{"formula": "Nb₆Si₂O₁₁", "sg": "#164", "xc": "DFT-r2SCAN", "magnetic moment [μB per atom]": 0.00}
{"formula": "Fe₂Co₂RhIr₃", "sg": "#160", "xc": "DFT-r2SCAN", "magnetic moment [μB per atom]": 1.89}
{"formula": "K₂Sr₂W₃O₁₂", "sg": "#5", "xc": "DFT-r2SCAN", "magnetic moment [μB per atom]": 0.00}
{"formula": "elpasolite-type (NH₄)₂NaVF₆", "xc": "DFT-r2SCAN", "remark": "the magnetic order is undecided", "magnetic moment [μB per atom]": 0.00}
{"formula": "Li2MgBr4", "sg": "I-42m", "xc": "DFT-r2SCAN", "magnetic moment [μB per atom]": 0.00}
{"formula": "Rb₆Tl₈O₆Te", "sg": "#148", "xc": "r2SCAN+rVV10", "magnetic moment [μB per atom]": 0.00}
{"formula": "Rb₂Ca₂O₃(O₂)₅", "sg": "#6", "xc": "DFT-r2SCAN", "magnetic moment [μB per atom]": 0.00}
{"formula": "IrTeCl", "sg": "#164", "xc": "r2SCAN+D4", "magnetic moment [μB per atom]": 0.00}
{"formula": "BiBO3", "sg": "R-3c", "xc": "r2SCAN+rVV10", "magnetic moment [μB per atom]": 0.00}
{"formula": "NaLiBi2O6", "sg": "R3", "xc": "DFT-r2SCAN", "magnetic moment [μB per atom]": 0.00}
{"formula": "Li₂ZnSiS₄", "sg": "#82", "xc": "DFT-r2SCAN", "magnetic moment [μB per atom]": 0.00}
{"formula": "Li3CrO4", "sg": "P-43m", "xc": "r2SCAN+U", "magnetic moment [μB per atom]": 0.00}